Q: What does GGA-PBEsol give for AgAu in P2_1/m?
A: The density is 15.06 g/cm³, the mean distance to the nearest neighbour is 2.849 Å, the lattice constant a is 2.849 Å, the lattice constant b is 4.734 Å, the lattice constant c is 4.984 Å and the β of the conventional cell is 90.43 °.

Q: What does AM05 give for NbSTe in F-43m (on the lattice of PtSTe)?
A: The computed band gap is 0.0 eV.

Q: What does HSE06 hybrid DFT give for TlY2CsS4 in P-6m2 (cell parameters taken from CsY2TlSe4)?
A: The computed band gap is 2.7 eV.

Task: estimate the HSE06@PBE result for ZrHf3O8 in I-42m (under biaxial strain of -1% in the (001) plane).
Answer: computed smallest direct gap 6.499 eV

Q: What does HSE06 hybrid DFT give for La2Pd4Pt2Ga in C2/m?
A: The density of states within about 0.2 eV of the Fermi level is 0.292 states/eV per atom.

Task: estimate the HSE06 hybrid DFT result for In2Ca2SrAs4 in P1 (ordered variant in Cm).
Answer: computed band gap 0.9 eV

Task: estimate the MACE-MPA-0 (machine-learned potential) result for CaGe4O9 in C2.
Answer: bulk modulus 112 GPa

Q: What does GGA-PBEsol give for ZnCu6Ni in P4/mmm (under biaxial strain of +0.75% in the (001) plane)?
A: The volume is 11 Å³ per atom.

Q: What does MACE-MPA-0 (machine-learned potential) give for PtGe6S2Se5 in C2/m (0.5 GPa) (remark: doubtful: it relaxed to a cell whose proportions differ from the given one's by over 8%)?
A: The volume is 23 Å³ per atom.

Q: What does rev-vdW-DF2 give for ZrSnPtS6 in P3m1 (-0.5% biaxial strain in the (0001) plane)?
A: The volume is 21 Å³ per atom.

Q: What does r2SCAN meta-GGA give for Ni2In3Bi in Fmm2 (remark: without LO-TO splitting)?
A: The top optical phonon is 180 cm⁻¹.

Q: What does PBEsol+SOC give for SnMn3 in P6_3/mmc?
A: The net moment is 1.2 μB per atom.